Computed values

crystal  symmetry  case  theory  theoretical density [g/cm³]  cohesive energy [eV/atom]  total DOS at the Fermi energy [per eV per atom]
TaFe2As3  Pmc21  -  r2SCAN+rVV10  9.46  4.85  0.18
rhombohedral Mg3Ga2O4 (magnesium gallium oxide)  R-3m  non-spin-polarized  r²SCAN  4.51  4.77  0.055